DFT-r2SCAN run on amorphous In-Ga-Zn oxide (In:Ga:Zn = 5:1:6), In atom (neighbours O at 2.08, 2.13, 2.18, 2.26, 2.28 and 2.44 Å; nearest metal In at 3.17 Å; 1.74 Å from the defect) at an O vacancy (charge +2; the missing O was bonded to 4 In; nearest metals In at 1.7 Å, In at 2.1 Å, In at 2.3 Å, In at 2.5 Å and Zn at 3.2 Å) (remark: such values missed their lab check, which had only other elements; a learned potential made the glass; includes a lasting rearrangement of the glass; the sign means little, as η is near 1) finished: quadrupole coupling C_Q of ¹¹⁵In = -247 MHz, field-gradient asymmetry η = 0.94
harmonic transition-state theory on r2SCAN+rVV10//rev-vdW-DF2 run on cyclo[C(CHC)CCCHCH](ads) → CCHCHC(C)CHC(ads) on Ir(111) (remark: the same calculation in rev-vdW-DF2 missed its lab check on barriers; the saddle has no imaginary mode on a rigid slab; DFT didn't follow the whole path) finished: log10 of the forward rate constant in s⁻¹ (200 °C) = 11.7, log10 of the forward rate constant in s⁻¹ (300 °C) = 11.9, log10 of the forward rate constant in s⁻¹ (400 °C) = 12.1, log10 of the backward rate constant in s⁻¹ (300 °C) = 2.2
transition-state theory on rev-vdW-DF2//r2SCAN+rVV10 run on clean W(110), trimethoxy(propyl)silane adsorbed, 1.13 nm² slab cell, gas phase at 10 Pa (remark: this method missed its lab check on desorption; the adsorbed molecule has a nearly broken bond) finished: log10 of the equilibrium fractional coverage by the intact molecule, ignoring reactions (250 °C) = 0.0
HSE06-D3(BJ)//r2SCAN+rVV10 run on non-crystalline SiO2 bearing 4.1 surface OH groups per nm², reaction O-H* + Si2H6 → O-SiH2(SiH3)* + H2 (first ligand exchange), simulation cell of area 1.45 nm² (remark: r2SCAN+rVV10 missed its lab check on barriers; one patch of a glass that a learned potential made) finished: activation barrier (from the adsorbed state) = 1.68 eV, transition-state energy (relative to the separated reactants) = 1.01 eV, reverse barrier (from the adsorbed products) = 2.09 eV, overall barrier (largest rise from any state to a later one, desorption included) = 1.68 eV
DFT-r2SCAN run on amorphous Ga-Zn mixed oxide with a molar Ga-to-Zn ratio of 2:1, O atom (bonded to 1 Ga and 2 Zn; 3.79 Å from the defect) at an O vacancy holding two H (charge +2; as one H on metal and a hydroxyl; the missing O was bonded to 3 Ga; nearest metals Ga at 1.6 Å, Ga at 2.0 Å, Ga at 2.3 Å, Zn at 3.1 Å and Ga at 3.2 Å) (remark: such values missed their lab check; a learned potential made the glass) finished: quadrupole coupling C_Q of ¹⁷O = 5.34 MHz, field-gradient asymmetry η = 0.20
a collision-limit estimate on PBE0-D3(BJ) run on gas-phase reaction ZnCl(OAc) → ZnCl + OAc (remark: not checked against measurements) finished: log10 of an upper bound on the high-pressure rate constant in s⁻¹ (200 °C) = -25.7, log10 of an upper bound on the high-pressure rate constant in s⁻¹ (300 °C) = -18.0, log10 of an upper bound on the high-pressure rate constant in s⁻¹ (400 °C) = -12.6
DFT-r2SCAN run on C on O's site in a stack of monoclinic HfO2(010) between W(110) electrodes with 5.6 more O per nm², 1.5 Å from the electrode's outer plane at interface 1, at a site bonded to 2 Hf + 2 W, 9.4×10¹³ per cm² (remark: one site in one model; only its sign was checked against measurements) finished: shift of the electron barrier (positive if the effective work function rises) = 0.11 eV
DFT-r2SCAN run on beta-silicon carbide, Y incorporated on the C sublattice, charge state +3, Y relaxed off-center finished: distance from Y to Si (the 2 nearest Si among the neighbors of Y and of its starting site) = 2.42 Å, stretching force constant between Y and Si (the 2 nearest Si among the neighbors of Y and of its starting site) = 14.4 eV/Å², distance from Y to C (the 4 nearest C among the neighbors of Y and of its starting site) = 2.53 Å, stretching force constant between Y and C (the 4 nearest C among the neighbors of Y and of its starting site) = 3.0 eV/Å², distance from Y to Si (the 3rd to 4th nearest Si among the neighbors of Y and of its starting site) = 2.79 Å, stretching force constant between Y and Si (the 3rd to 4th nearest Si among the neighbors of Y and of its starting site) = 6.3 eV/Å²
rev-vdW-DF2 run on Au substitutional at the Mo site of freestanding single-layer 2H-MoS2 finished: most stable charge with Fermi level in mid gap = 0.00 e
rev-vdW-DF2 run on CH3CH2CH3_ads → CH3CH2CH2_ads + H_ads on silicon-terminated TiSi2(111) with the C54 structure (remark: not checked against measurements) finished: reaction energy (each species adsorbed separately) = 0.12 eV
r2SCAN+rVV10 run on non-crystalline HfO2 with 6.7 surface OH groups per square nanometer, full inhibitor layer of trimethoxy(phenyl)silane (bound by SiPh(OMe)3 + H* → SiC8H11O2* + CH4O), A = 1.19 nm², θ = 2.5 molecules nm⁻² (remark: one patch of a glass that a learned potential made; sensitive to the site) finished: highest occupied level of the slab (relative to vacuum) = -5.04 eV, lowest unoccupied level of the slab (relative to vacuum) = -1.24 eV
one-shot HSE06 on r2SCAN+rVV10 orbitals and geometries run on unsupported 8-cation-layer slab model of the (0001) surface of α-Al2O3 (corundum, R-3c), indexed with a = 4.8 Å, b = 4.8 Å, c = 13.0 Å, coverage of 3 H2O per 20 Å² on each surface (remark: not checked against measurements; the lowest empty level may be a vacuum state; sensitive to the arrangement of H; the k-mesh can miss a band edge) finished: electron affinity (mean of both faces) = 0.65 eV, calculated band gap (counting any surface states) = 5.7 eV
harmonic transition-state theory on rev-vdW-DF2 run on Cl abstraction from adsorbed SiClOC(CH3)(CHC(CH3)(O)), giving SiOC(CH3)(CHC(CH3)(O))* + Cl*, on Ni/Si-terminated NiSi(111) (remark: this method missed its lab check on barriers; the surface itself rearranges) finished: log10 of the backward rate constant in s⁻¹ (300 °C, per site at unit coverages) = 3.1
transition-state theory with Eckart tunneling on PW6B95-D3(BJ)//ωB97X-D3(BJ) run on gas-phase reaction Al(CH3CH(CH3)O)(CH3)2 + Si(OCH3)(OSiH3)3 → Al(OSi(OSiH3)3)(CH3)2 + CH3CH(CH3)OCH3, second reactant: a molecular model of a methoxy group; surface modeled: silica (remark: not checked against measurements) finished: log10 of the rate constant in cm³ molecule⁻¹ s⁻¹ (100 °C, high-pressure limit) = -34.0, log10 of the rate constant in cm³ molecule⁻¹ s⁻¹ (200 °C, high-pressure limit) = -30.6, log10 of the rate constant in cm³ molecule⁻¹ s⁻¹ (300 °C, high-pressure limit) = -28.4, log10 of the rate constant in cm³ molecule⁻¹ s⁻¹ (400 °C, high-pressure limit) = -26.7
r2SCAN-D4//ωB97X-D3(BJ) run on Cl atom elimination from CF2ClBr upon gas-phase electron capture to leave the CF2Br⁻ anion (remark: not checked against measurements) finished: thermochemical threshold energy at 0 K = 1.17 eV
DFT-r2SCAN run on monoclinic zirconia (space group P2_1/c, #14), Cd incorporated on the Zr sublattice, minimum-energy configuration at every charge state (remark: not checked against measurements) finished: relaxation volume (charge 0) = 7.1 Å³, slope of the formation energy with tensile biaxial strain in the (001) plane (charge 0) = -157 meV/%, slope of the formation energy with tensile strain under uniaxial stress along [100] (charge 0) = -74 meV/%